| crystal | space group | theory | range-separation parameter [Å⁻¹] |
|---|---|---|---|
| ScSeCl | Pmmn | a fit to the RPA's screening (on r²SCAN's bands) | 1.24 |
| Zn2AlSbSe2 | Imm2, no. 44 | a fit to the RPA's screening (on r²SCAN's bands) | 1.18 |
| RaHfN2 | Pna21, no. 33 | a fit to the RPA's screening (on r²SCAN's bands) | 1.31 |
| RbCdAs | P63/mmc | a fit to the RPA's screening (on r²SCAN's bands) | 1.08 |
| Sn3O4F4 | P2/c | a fit to the RPA's screening (on r²SCAN's bands) | 1.40 |
| Ti2OsIr2Ge2 | F-43m, no. 216 | a fit to the RPA's screening (on r²SCAN's bands) | 1.48 |
| Ba2AgInTe4 | I-42m, no. 121 | a fit to the RPA's screening (on r²SCAN's bands) | 1.20 |
| Ca3YbLu2Nb2O12 | P1, no. 1 | a fit to the RPA's screening (on r²SCAN's bands) | 1.38 |
| zinc-blende cadmium telluride | - | a fit to the RPA's screening (on r²SCAN's bands) | 1.13 |
| Y2BiScO6 | R-3 | a fit to the RPA's screening (on r²SCAN's bands) | 1.38 |
| MgAl2Si10O24 | P1, no. 1 | a fit to the RPA's screening (on r²SCAN's bands) | 1.25 |
| chalcopyrite cadmium germanium phosphide | I-42d, no. 122 | a fit to the RPA's screening (on r²SCAN's bands) | 1.22 |